We ran r²SCAN+rVV10//rev-vdW-DF2 on *RuOF2 → *RuF2 + *O over Ru(0001) (remark: this method puts whole depositions too far uphill; may be bound too weakly, as this method favours another spin) and found that its reaction energy with each species adsorbed separately is -0.64 eV.
When HCOOH* → CHOH* + O* on ethylbenzene-precovered Mo(110) (1.7 molecules/nm²) (1.75 nm² cell, PhEt: ethylbenzene) is calculated with RPBE//rev-vdW-DF2 (remark: not checked against measurements; the search may have missed a lower arrangement of the layer), the reaction energy with each species adsorbed separately is -1.19 eV.
We ran HSE06-D3(BJ)//r²SCAN+rVV10 on the reaction Ru(cymene)(chd·H)* + H2 → Ru(chd·H)(H2)* + cymene (with further changes of bonds) on methylated amorphous SiO2 (a model of SiOCH), with 2.8 Si-CH3 and 1.4 OH per nm², carrying the product of O-H* + Ru(cymene)(chd) → O-Ru(cymene)(chd·H)* (1.45 nm² cell) (remark: not checked against measurements; one patch of a glass that a learned potential made; other bonds change too; the slab may have a lower form) and found that its reaction energy from the separated reactants to the adsorbed products is 0.41 eV, its net reaction energy with reactants and products at infinite separation is 1.24 eV and its desorption energy of the gaseous by-product is 0.84 eV.
We ran rev-vdW-DF2 on the bond-breaking step CH3CH2OH* → CH3CH2O* + hydrogen adatom on rhodium (111) with a preadsorbed CO density of 9.9 nm⁻² (1.01 nm² cell) (remark: not checked against measurements) and found that its reaction energy with each species adsorbed separately is 0.53 eV.
We ran rev-vdW-DF2//r²SCAN+rVV10 on the etch step (*Si)SiH3 + *Si-H → *Si-*Si + SiH4(g), where the two that stay were already bonded before the step (SiH4 leaving, with a neighbour's H; once the site has reacted with 2 H2) on (2×1) Si(100) with H on every dimer atom, one each (1.18 nm² cell) (remark: not checked against measurements) and found that its ΔEr to the separated products at the best site found is 1.40 eV and its reaction energy to the adsorbed products, before desorption is 1.54 eV.
We ran rev-vdW-DF2//r²SCAN+rVV10 on the reaction C11H19O2* + H2O → Hthd + OH* at a full inhibitor layer of 2,2,6,6-tetramethyl-3,5-heptanedione (enol) (bound by Hthd → C11H19O2* + ½ H2; 1.3 per nm²) on bare W(110) slab (1.48 nm² cell) (remark: r2SCAN+rVV10 missed its lab check on layers' densities and losses) and found that its reaction energy from the separated reactants to the adsorbed products is -0.07 eV, its net reaction energy with reactants and products at infinite separation is 2.33 eV, its reaction energy between isolated reactants and isolated products, surface annealed is 2.01 eV and its desorption energy of the gaseous by-product is 2.40 eV.